Calculated properties

HSE06 hybrid DFT gives Mo migration by the interstitial mechanism in rutile GeO2 (P42/mnm) (path: the lowest for long-range travel along one line, charge +2) (remark: a rival form or path lies close; not checked against measurements) a ΔV_m (> 0 if the migration barrier rises under compression) of -4.0 Å3.
r2SCAN meta-GGA predicts that interstitial F (F_i) diffusion in rhombohedral LaAlO3 (path: the lowest for long-range travel within one plane, charge +1) (remark: rough, as the host's stress is far from linear; depends on the cell's size; a rival form or path lies close; not checked against measurements) has a ΔV_m (> 0 if the migration barrier rises under compression) of 1.9 Å3, a slope of migration energy vs. tensile biaxial strain in the (001) plane of 19 meV/%, a minimum strain derivative of the migration barrier over orientations, uniaxial stress along [100] (tensile strain positive) of -75 meV/% and a maximum strain derivative of the migration barrier over orientations, uniaxial stress along [100] (tensile strain positive) of 49 meV/%.
DFT (PBEsol) predicts that migration of the Ca_Al–V_Al pair in theta-Al2O3 (path: the lowest for long-range travel along one line, charge -4) (remark: depends on the cell's size; a rival form or path lies close; not checked against measurements) has a ΔV_m (> 0 if the migration barrier rises under compression) of 10.1 Å3, a slope of migration energy vs. tensile biaxial strain in the (001) plane of -399 meV/% and a strain derivative of the migration barrier for uniaxial stress along [100] (tensile strain positive) of -40 meV/%.